Computed values

At the HSE06 level, inverse spinel NiFe2O4 (space group P4_122, tetragonal) shows a computed smallest direct band-gap energy Eg,dir of 3.52 eV.